Computed values

CaCdZn5Se7 (No. 160) / LDA / electron effective mass 0.09 mₑ
In3Al4Sb7 (R3m) / SOGGA11 / electron effective mass 0.33 mₑ
Rb2TeBr4I2 (No. 87) / PBEsol / electron effective mass 0.45 mₑ
Mg2CdZnO4 (R3m) / LDA / electron effective mass 0.26 mₑ
Mg3Ga3Si2TaO14 (No. 150) / LDA / electron effective mass 0.50 mₑ
Li2Ba2ZrSe4S (No. 8) / PBEsol / electron effective mass 0.47 mₑ
BaB2HfO6 (No. 167) / AM05 / electron effective mass 1.08 mₑ
Ba2GaTaO6 (No. 225) / r2SCAN (remark: doubtful) / electron effective mass 1.24 mₑ
LaLuInF7 (No. 38) / PBEsol / electron effective mass 1.06 mₑ
Te5Se3O16 (No. 6) / LDA / electron effective mass 0.93 mₑ
Bi2OSe2 (No. 12) / PBEsol / electron effective mass 0.19 mₑ
Cs2O8IBr (I-4m2) / SG4 / electron effective mass 0.84 mₑ
RbAu3S2 (P-3m1) / WC (remark: doubtful) / electron effective mass 0.39 mₑ
ordered Ba0.25Sr0.75S (No. 123) / rSCAN (remark: doubtful) / electron effective mass 0.44 mₑ
MgZn5Te6 (P3m1) / PBEsol / electron effective mass 0.10 mₑ
SrAg2Se2 (No. 164) / SCAN / electron effective mass 0.13 mₑ
CuAl3P2Te2 (No. 115) / HISS / electron effective mass 0.40 mₑ
NaGaSiO4 (I-4) / MS0 / electron effective mass 0.46 mₑ
MgGeTe2 (No. 166) / PBEsol (remark: doubtful: the gap is so narrow that the bands may be inverted) / electron effective mass 0.19 mₑ
In2Al3P4As (Imm2) / PBEsol (remark: doubtful) / electron effective mass 0.34 mₑ
PtSn3S7Se (No. 160) / PBEsol (remark: doubtful: two programs disagree under PBEsol) / electron effective mass 0.50 mₑ
ordered AgGa0.5Al0.5Se2 (No. 82) / MVS / electron effective mass 0.19 mₑ
RaSrBiAsO6 (No. 146) / r2SCAN / electron effective mass 0.33 mₑ
LaHAt2 (No. 194) / TASK / electron effective mass 1.29 mₑ